Calculated properties

[transition-state theory on rev-vdW-DF2//r²SCAN+rVV10] methylated a-SiO2 representing SiOCH, with surface densities of 2.8 nm⁻² for Si-CH3 and 1.4 nm⁻² for OH, reaction O-H* + HBpin → O-B(pin)* + H2 (HBpin = pinacolborane), supercell area 1.45 nm², p_gas = 10 Pa (remark: this method missed its lab check on sticking probabilities; one patch of a glass that a learned potential made; the slab may have a lower form): activation energy of the reaction from the adsorbed state, from the local Arrhenius slope at 250 °C = 1.55 eV, common logarithm of the forward reaction rate coefficient (per second, from the adsorbed state) at 250 °C = -2.4, log10 of the rate constant of the reverse reaction in s⁻¹ at 250 °C = -11.7, log10 of the probability of reaction per gas-surface collision at 250 °C = -14.0
[transition-state theory on optB88-vdW//r²SCAN+rVV10] a-Si3N4 slab terminated by NH2 (4.3 nm⁻²) and NH (4.3 nm⁻²), reaction [C2H4S2]H* + MoCl5 → [C2H4S2]MoCl4* + HCl at a full inhibitor layer of 1,2-ethanedithiol (bound by ethanedithiol + NH2* → C2H5S2* + NH3; 3.4 per nm²), supercell area 1.16 nm², p_gas = 10 Pa (remark: not checked against measurements; its edge-sharing tetrahedra may be unusually reactive; one patch of a glass that a learned potential made; the reference layer relaxed to a lower form; the slab has a lower form; with estimated vibrations): activation energy of the reaction from the adsorbed state, from the local Arrhenius slope at 400 °C = 0.77 eV, common logarithm of the forward reaction rate coefficient (per second, from the adsorbed state) at 400 °C = 7.4, log10 of the rate constant of the reverse reaction in s⁻¹ at 400 °C = 8.2, log10 of the probability of reaction per gas-surface collision at 400 °C = -1.9
[transition-state theory on rev-vdW-DF2//r²SCAN+rVV10] amorphous Al2O3 with 7.2 OH per nm², reaction [C4H10O3P]* + Ru(tmm)(CO)3 → [C4H10O3P]Ru(tmm)(CO)2* + CO (Ru(tmm)(CO)3 = tricarbonyl(trimethylenemethane)ruthenium) at a full inhibitor layer of butylphosphonic acid (bound by BuPO3H2 + OH* → PC4H10O3* + H2O; 5.4 per nm²), less one molecule per cell,, 1.11 nm² cell, gas at 10 Pa (remark: not checked against measurements; one patch of a glass that a learned potential made; the reference layer relaxed to a lower form; the slab has a lower form; with estimated vibrations): activation energy of the reaction from the adsorbed state, from the local Arrhenius slope at 250 °C = 1.65 eV, common logarithm of the forward reaction rate coefficient (per second, from the adsorbed state) at 250 °C = -3.9, log10 of the rate constant of the reverse reaction in s⁻¹ at 250 °C = 11.4, Arrhenius-form activation energy for release of the gaseous product from the surface at 250 °C = 0.29 eV, log10[k_des(product) (s⁻¹)] at 250 °C = 12.3, log10 of the probability of reaction per gas-surface collision at 250 °C = -17.5
[transition-state theory on rev-vdW-DF2//r²SCAN+rVV10] bare Ru(0001), reaction Ru(tmm)(CO)3 → C7H5O3Ru* + H* (by C-H scission; Ru(tmm)(CO)3 = tricarbonyl(trimethylenemethane)ruthenium) at a full inhibitor layer of 1,3-dimethylimidazol-2-ylidene (bound by IMe → C5H7N2* + ½ H2; 3.8 per nm²), 1.57 nm² cell, gas at 10 Pa (remark: not checked against measurements; from a constrained structure, not a true saddle; with estimated vibrations): activation energy of the reaction from the adsorbed state, from the local Arrhenius slope at 250 °C = 4.11 eV, common logarithm of the forward reaction rate coefficient (per second, from the adsorbed state) at 250 °C = -27.2, log10 of the probability of reaction per gas-surface collision at 250 °C = -41.5
[transition-state theory on rev-vdW-DF2//r²SCAN+rVV10] clean (110) surface of tungsten, reaction Hf(NMe2)4 → C8H23HfN4* + H* (by C-H scission; Hf(NMe2)4 = tetrakis(dimethylamido)hafnium) at a full inhibitor layer of trimethoxy(phenyl)silane (bound by SiPh(OMe)3 → SiC9H13O3* + ½ H2; 1.3 per nm²), less one molecule per cell,, supercell area 1.48 nm², p_gas = 10 Pa (remark: not checked against measurements; with estimated vibrations): activation energy of the reaction from the adsorbed state, from the local Arrhenius slope at 250 °C = 0.35 eV, common logarithm of the forward reaction rate coefficient (per second, from the adsorbed state) at 250 °C = 9.7, log10 of the rate constant of the reverse reaction in s⁻¹ at 250 °C = -0.5, log10 of the probability of reaction per gas-surface collision at 250 °C = 0.0